Computed values

free-standing (110) slab of tetragonal (P42/nmc) HfO2 with 8 cation layers, indexed on a 3.6 × 3.6 × 5.2 Å cell, bare
functional: PBEsol on r²SCAN+rVV10 geometries
remark: not checked against measurements; it may have no barrier to the lower form; only metastable
surface energy per unit area (mean of both faces): 1.80 J/m^2
E_rel (reference: bulk monoclinic P21/c): 499.7 meV per cation
absolute difference in E_vac between the top and bottom surfaces: 0.01 eV

a free-standing (001) film of 6 cation layers cut from tetragonal (P42/nmc) ZrO2, indexed on a 3.6 × 3.6 × 5.2 Å cell, at +1.5% biaxial strain, bare
functional: r²SCAN+rVV10
remark: not checked against measurements; it may have no barrier to the lower form; only metastable
surface energy per unit area (mean of both faces, relative to the equally strained crystal): 1.62 J/m^2
total energy minus that of the strain-free bulk P21/c structure: 538.0 meV per cation
relative energy (vs. this slab's lowest-energy structure found): 37 meV per cation
absolute difference in E_vac between the top and bottom surfaces: 0.00 eV